OFR2 gives InPdScMg in F-43m a density of states within about 0.2 eV of the Fermi level of 0.507 states/eV per atom and a mean Fermi velocity of 6.018 10⁵ m/s.
DFT-r2SCAN gives VTaGe2Si2 in C2/m a density of states within about 0.2 eV of the Fermi level of 0.327 states/eV per atom, a Drude plasma energy (mean over directions) of 5.090 eV and a resistivity times mean free path, ρλ (mean over directions) of 13.23 10⁻¹⁶ Ω m².
DFT-r2SCAN predicts that Ag3Si2 in R-3m has a density of states within about 0.2 eV of the Fermi level of 0.276 states/eV per atom.
MVS predicts that NiAu2CuSn2 in Immm (at 8 GPa) has a density of states within about 0.2 eV of the Fermi level of 0.370 states/eV per atom.
DFT-PBEsol gives ordered Si0.5Ge0.25Sn0.25 in P3m1 (-1% biaxial strain parallel to (10-10)) (remark: doubtful: the average over energy may be far from the value at the Fermi level itself, and can even change the other way) a density of states within about 0.2 eV of the Fermi level of 0.142 states/eV per atom.
DFT-PBEsol gives In2NiPd in P4/mmm a density of states within about 0.2 eV of the Fermi level of 0.378 states/eV per atom, a mean Fermi velocity of 8.173 10⁵ m/s, a shear modulus (Hill average) of 39.73 GPa, a Young's modulus (Hill average) of 108.8 GPa, an elastic constant C11 of 165.6 GPa and an elastic constant C12 of 121.8 GPa.
DFT (LDA) gives Mo4B2SnGe in P-6m2 a density of states within about 0.2 eV of the Fermi level of 0.498 states/eV per atom.
DFT (LDA) predicts that Au2Y in I4/mmm has a density of states within about 0.2 eV of the Fermi level of 0.351 states/eV per atom, a mean Fermi velocity of 6.711 10⁵ m/s, a shear modulus (Hill average) of 45.95 GPa, a Young's modulus (Hill average) of 123.1 GPa, an elastic constant C11 of 155.0 GPa and an elastic constant C12 of 112.2 GPa.